monoclinic HfO2 [P21/c], Ru on Hf's site, net spin 1 μB at charge -1 and 0 μB at charge -2 by DD-r2SCAN (remark: the host also self-traps holes; such values missed their lab check) -> vertical optical emission energy, defect to valence band, charge -2 before capture 3.64 eV, E_abs for hole photoemission to the valence band from q = -1 (vertical) 5.54 eV
diamond cubic Si [Fd-3m], As on Si's site next to a vacancy of Si, net spin 0 μB at charge +1 and 1 μB at charge 0 by hybrid DFT (HSE06) (remark: such energies were too low in their lab check) -> E_em for electron capture at q = +1 (vertical, if radiative) 0.79 eV, optical ionization energy (vertical) for electron detrapping from charge 0 1.08 eV, vertical optical emission energy, defect to valence band, charge 0 before capture 0.06 eV, E_abs for hole photoemission to the valence band from q = +1 (vertical) 0.35 eV
β-silicon nitride, N-on-Si antisite, total spin moment of 1 μB in the 0 charge state and 0 μB in the -1 charge state, with a metastable structure in the 0 charge state by DFT (r2SCAN) (remark: such energies were too low in their lab check) -> E_em for electron capture at q = 0 (vertical, if radiative) 3.04 eV, optical ionization energy (vertical) for electron detrapping from charge -1 4.53 eV, vertical optical emission energy, defect to valence band, charge -1 before capture 0.45 eV, E_abs for hole photoemission to the valence band from q = 0 (vertical) 1.95 eV
wurtzite gallium nitride [P6_3mc], substitutional Re on the Ga site, spin magnetic moments of 2 and 1 μB in charge states +2 and +1, respectively by DD-r2SCAN (remark: such values missed their lab check) -> E_em for electron capture at q = +2 (vertical, if radiative) 0.82 eV, optical ionization energy (vertical) for electron detrapping from charge +1 1.99 eV, vertical optical emission energy, defect to valence band, charge +1 before capture 1.71 eV, E_abs for hole photoemission to the valence band from q = +2 (vertical) 2.87 eV